Simulation summary

Formula	Symmetry	System	Theory	Remark	Result
low-density amorphous InGaZnO4 (5.53 g/cm³)	-	O atom (neighbours Ga at 1.81 Å (which has 4 O), In at 2.09 Å (5 O), In at 2.15 Å (5 O), Zn at 2.37 Å (5 O)), quenched sample no. 8, free of defects	LAK ΔSCF on r2SCAN geometries	not checked against measurements; a learned potential made the glass	O 1s binding energy relative to the average for oxygen in the defect-free film 0.09 eV
bare Ru(0001) surface	-	O atom (bonded to Ru, and to 2 Ru of the surface; one of 2 alike) of intact adsorbed RuO4, adsorbate coverage of 0.99 per nm²	RPBE ΔSCF on r2SCAN+rVV10 geometries	not checked against measurements; partly dissociated, with a bond stretched by over 18%; at best metastable, as a reacted form is lower	ΔBE(O 1s) vs. O bonded to Ru in RuO4(g) (adsorbate-free surface work function Φ added) -4.55 eV
alpha-Al2O3	R-3c	H–vacancy complex (H_i–V_O), charge -3, atom: O with 3 Al at 1.75 to 1.84 Å, 2.9 Å from the defect	PBEsol ΔSCF on r2SCAN geometries	such values missed their lab check	O 1s core-level shift relative to the perfect crystal -2.35 eV
amorphous In-Ga-Zn oxide (In:Ga:Zn = 4:2:3)	-	O atom (neighbours Ga at 1.86 Å (which has 4 O), Zn at 1.92 Å (4 O), Zn at 2.05 Å (5 O); 2.64 Å from the defect) at an O vacancy holding one H (charge -1; as H on metal; the missing O was bonded to 1 In, 1 Ga and 1 Zn; nearest metals Zn at 1.8 Å, In at 1.8 Å, In at 2.8 Å, In at 2.9 Å and Ga at 3.1 Å)	LAK ΔSCF on r2SCAN geometries	not checked against measurements; a learned potential made the glass; metals trap two of the electrons, and in HSE06 such forms are almost never as stable as charge +1; without the cell's charged background, about 0.2 eV higher per unit of positive charge	O 1s binding energy relative to the average for oxygen in the defect-free film -0.39 eV
SiO2 on Si(110)	-	O atom (bonded to 2 Si at 1.59 to 1.72 Å with an angle of 131°; 2.3 Å from the defect's centre; 1.2 Å into the amorphous SiO2 from the interface) at interstitial H (charge -1; 0.1 Å into the Si from the interface) in a stack	r2SCAN ΔSCF on HSE06 geometries	atoms' shifts narrowly missed their lab check; one small model of the interface	core-level shift (CLS) of O 1s from its mean binding energy inside the pristine (defect-free) amorphous SiO2 -2.28 eV
amorphous 1:3:6 indium-gallium-zinc oxide	-	O atom (neighbours Zn at 1.86 Å (which has 3 O), Zn at 1.90 Å (4 O), Zn at 1.94 Å (4 O); 2.72 Å from the defect) at an O vacancy holding one H (charge -1; as H on metal; the missing O was bonded to 1 In, 1 Ga and 1 Zn; nearest metals Ga at 2.1 Å, Zn at 2.3 Å, Zn at 3.1 Å, In at 3.4 Å and Zn at 3.5 Å)	r2SCAN ΔSCF	not checked against measurements; a learned potential made the glass; it may ionize in a larger cell; metals trap two of the electrons, and in HSE06 such forms are almost never as stable as charge +1; without the cell's charged background, about 0.2 eV higher per unit of positive charge	O 1s binding energy relative to the average for oxygen in the defect-free film -0.19 eV
rutile GeO2	P42/mnm	interstitial H, charge +1, atom: O with 1 H at 0.99 Å and 3 Ge at 2.01 to 2.06 Å, 1.0 Å from the defect	PBEsol ΔSCF on r2SCAN geometries	such values missed their lab check	O 1s core-level shift relative to the perfect crystal 2.11 eV
α-cristobalite SiO2(101) with 4.9 single silanols per nm²	-	O atom (in a molecule with no bond to the surface; bonded to C; accepting 2 H bonds from O) of intact adsorbed CF3COOH, coverage 0.61 per nm²	PBEsol ΔSCF on r2SCAN+rVV10 geometries	not checked against measurements	ΔEB(O 1s) relative to C-bonded O in CF3COOH gas -0.59 eV